## the aqueous cleavage of the Si-N bond of SiCl(OH)2-NHSiH3 (a cluster model of nitride with leftover Cl) by OH⁻, 3 further explicit waters, etchant at 1 mol/L, associative path
r²SCAN-D4/SMD//B3LYP-D4 results
remark: this method missed its lab check
free energy of the pre-reaction complex with respect to the isolated reactants at 25 °C: -26.8 kJ mol⁻¹
Gibbs free energy difference ΔG at 25 °C of transition state 1 (Si-O formation accompanied by H transfer) with respect to the sum of the isolated reactants: 34.9 kJ mol⁻¹
G_rel of the intermediate (adduct, 25 °C, separated reactants as reference): -23.1 kJ mol⁻¹
ΔG(separated reactants → TS2) for Si–N bond cleavage with 2 transfers of H at 25 °C: 35.7 kJ mol⁻¹
relative free energy of the product complex (PC) at 25 °C, with the sum of the isolated reactants set to zero: -57.3 kJ mol⁻¹

## an O vacancy with added 2 F near the interface of amorphous Al2O3 on amorphous InGaZnO4, 1.4 Å into the amorphous Al2O3 from interface 2
HISS results
remark: one site in one model; not checked against measurements
−ΔE for the capture of 2 free F atoms, with q = 0 before and after capture: 11.79 eV

## elementary step SiClCH2CHCH2* → SiCH2CHCH2* + Cl* at the Ni/Si-terminated (111) surface of NiSi
harmonic transition-state theory on optB88-vdW//rev-vdW-DF2 results
remark: the same calculation in rev-vdW-DF2 missed its lab check on barriers; a pose that displaces a surface atom is lower
log10 kb (s⁻¹ per site, unit coverages) at 300 °C: 9.1

## InSb (F-43m), in tension along [100], other stresses relaxed
r2SCAN meta-GGA results
remark: this method missed its lab check
ideal tensile strength (ITS, first local maximum in true stress): 10.5 GPa
normalised ideal strength σid/E: 0.261

## a-Ta2O5 (4.7 OH/nm²), MoO2Br2 adsorbed, 1.27 nm² surface unit cell
optB88-vdW//r²SCAN+rVV10 results
remark: not checked against measurements; includes a surface proton's move; one patch of a glass that a learned potential made; the slab has a lower form
molecular adsorption energy (negative if bound): -1.48 eV

## gaseous Mo(OAc)2⁺, cation of: bis(acetato)molybdenum
ωB97M-V//ωB97X-D3(BJ) results
ground-state spin multiplicity (2S + 1): 4

## amorphous InGaZnO4, Zn atom (bonded to 4 O; 2.99 Å from the defect) at an O vacancy (charge +2; the missing O was bonded to 1 In and 2 Ga; nearest metals In at 2.1 Å, Ga at 2.6 Å, Ga at 2.7 Å, Ga at 2.8 Å and Zn at 3.0 Å)
LAK on r²SCAN geometries results
remark: such values missed their lab check; a learned potential made the glass; includes a lasting rearrangement of the glass
nuclear quadrupole coupling constant C_Q of ⁶⁷Zn: 32.1 MHz

## Pd at the Cu(111)/Ru(0001) coincidence interface, substituting on the most compressed Cu site, one solute atom per 0.72 nm², matched at 13:12 surface cells, rotated by 16.1°, Ru strained by -2.7% and -2.7%
r2SCAN meta-GGA results
remark: not checked against measurements; an idealized interface, with no sites tried inside the Ru
ΔE_seg (bulk Cu substitutional reference, negative = exothermic segregation): 0.07 eV